Simulation summary

Formula & Symmetry & System & Functional & Remark & Result \\
\hline
reaction Rh(cod)(Cp)* → Rh(cyclo[CH2CH2CHCHCH2CHCHCH])(Cp)* + H* on Rh(111) precovered with 5.7 NH per nm² & - & 1.57 nm² cell, cod: 1,5-cyclooctadiene & RPBE//rev-vdW-DF2 & - & TS energy vs. gas-phase reactant 2.19 eV \\
a free-standing (101) film of 8 cation layers cut from tetragonal (P42/nmc) Hf0.5Zr0.5O2 & - & indexed on a 3.6 × 3.6 × 5.2 Å cell, Hf and Zr in alternate planes, in-plane lattice relaxed, with areas as cut, bare & r2SCAN+rVV10 & not checked against measurements & effective coordination number in cation layer 1, counted from the surface with the higher vacuum level 6.5; effective coordination number in cation layer 2, counted from the surface with the higher vacuum level 7.1; effective coordination number in cation layer 3, counted from the surface with the higher vacuum level 6.8; effective coordination number in cation layer 4, counted from the surface with the higher vacuum level 6.7; effective coordination number in cation layer 5, counted from the surface with the higher vacuum level 6.7; effective coordination number in cation layer 6, counted from the surface with the higher vacuum level 6.8 \\
α-cristobalite SiO2(101) with 4.9 single silanols per nm² & - & C atom (in C7H11Ru; bonded to 3 C and Ru; one of 2 alike) of the adsorbed product of the step O-H* + Ru(EtCp)(dmpd) → O-Ru(dmpd)* + EtCpH (dmpd = 2,4-dimethylpentadienyl), coverage 0.61 per nm² & r2SCAN ΔSCF on r2SCAN+rVV10 geometries & its lab check passed, but had no case like this; the product may have lower forms & E_B(C 1s) (adsorbate-free surface E_vac = 0, calibrated to one experimental line) 290.68 eV \\
polycrystalline CsCl-type RuAl interconnect with a 1 nm non-conducting liner & - & trench twice as deep as wide, 295 K, diffuse walls, grain length three times the conductor's width & PBEsol + a Boltzmann-Landauer line model & not checked against measurements; some of the line model's inputs missed their lab checks; the grain boundaries' resistance may not be converged; a grain boundary is taken without spin, though a magnetic state lies lower; another form of a grain boundary would change it & line resistance (12 nm trench width) 654 Ω/μm \\
clean Ru(0001) & - & reaction HfCl4 → HfCl3* + Cl* at a full inhibitor layer of trimethoxy(propyl)silane (bound by Si(nPr)(OMe)3 → SiC6H15O3* + ½ H2; 1.9 per nm²), 1.57 nm² cell & rev-vdW-DF2//r2SCAN+rVV10 & not checked against measurements; the inhibitors move aside, over an unknown barrier & energy of the adsorbed products relative to the separated reactants -1.65 eV \\
self-trapped holes (a peroxide at charge +2) in amorphous In-Ga-Zn oxide (In:Ga:Zn = 2:3:1) & - & on atoms within a few Å of an O site at the top of the valence band, originally bonded to Ga at 1.89 Å, Zn at 2.12 Å, In at 2.24 Å, In at 2.33 Å, Fermi level at the conduction band minimum, against the perfect film & HISS & a learned potential made the glass; not checked against measurements, and a related check on crystals missed; one site in one model & E_f (q = +2) 5.08 eV \\
a-InGaZnO4 & - & Zn atom (bonded to 5 O; 2.49 Å from the defect) at interstitial H (charge -1; as a hydroxyl; nearest metals Zn at 2.4 Å, Ga at 2.4 Å, Zn at 2.5 Å, In at 2.7 Å and In at 2.8 Å) & HSE06 on r2SCAN geometries & such values missed their lab check; a learned potential made the glass; metals trap two of the electrons, and in HSE06 such forms are almost never as stable as charge +1 & ⁶⁷Zn C_Q -9.5 MHz \\
NiSi & Pnma, #62 & Si self-interstitial (Si_i) & RPBE & the same calculation in r2SCAN missed its lab check on diffusion in compounds; its lowest form is Si on Ni's site plus Ni interstitial & activation energy for migration along [100] 1.54 eV; diffusion activation energy Q along the a axis, defect formation plus migration, stoichiometric composition at 300 °C 4.12 eV; activation energy for a-axis migration, measured from the lowest-lying metastable configuration on the path 0.84 eV; b-axis migration barrier 1.04 eV; Q_b (formation plus migration), stoichiometric composition at 300 °C 3.63 eV; E_m (∥ b) from the lowest metastable minimum on the path 0.34 eV \\